Calculated properties

vanadium titanium silicide (VTi₃Si₄) (space group Pmmm) was studied in PET-OMAD-S (machine-learned potential), where its bulk modulus K equals 144 GPa.

Mg₂Cd₂CaZnS₆ (space group Cm) was studied in DFT (PBEsol), where its bulk modulus K equals 57 GPa.